DFT results

## amorphous HfO2 with 6.7 OH per nm², reaction [C5H7O2]* + HfCpCl3 → Cl* + [C5H7O2]Hf(C5H5)Cl2* (HfCpCl3 = trichloro(cyclopentadienyl)hafnium) at a full inhibitor layer of acetylacetone (enol) (bound by Hacac + OH* → C5H7O2* + H2O; 3.3 per nm²), less one molecule per cell,, 1.19 nm² cell
r2SCAN+rVV10 results
remark: an unconfirmed saddle; one patch of a glass that a learned potential made
shorter of the two Hf-O distances involved in the reaction at the transition state: 2.82 angstrom
longer reacting Hf-O distance at the transition state: 2.90 angstrom
shorter of the two Cl-Hf distances involved in the reaction at the transition state: 2.36 angstrom
longer reacting Cl-Hf distance at the transition state: 3.97 angstrom

## bare Ru(0001) surface, reaction [C6H5O]* + Hf(NMe2)4 → NMe2* + [C6H5O]Hf(NMe2)3* (Hf(NMe2)4 = tetrakis(dimethylamido)hafnium) at a full inhibitor layer of phenol (bound by phenol → C6H5O* + ½ H2; 2.5 per nm²), 1.57 nm² surface unit cell
r2SCAN+rVV10 results
remark: an unconfirmed saddle
r‡(Hf–O) for the reacting atoms: 2.12 angstrom
r‡(Hf–N) for the reacting atoms: 3.15 angstrom
r‡(N–Ru) for the reacting atoms: 2.10 angstrom

## bare Cu(111) surface, reaction [C6H12BO2]* + HfCl4 → Cl* + [C6H12BO2]HfCl3* at a full inhibitor layer of pinacolborane (bound by HBpin → BC6H12O2* + ½ H2; 2.7 per nm²), 1.48 nm² surface unit cell
r2SCAN+rVV10 results
r‡(Hf–O) for the reacting atoms: 2.23 angstrom
r‡(Hf–Cl) for the reacting atoms: 3.06 angstrom
r‡(Cl–Cu) for the reacting atoms: 2.56 angstrom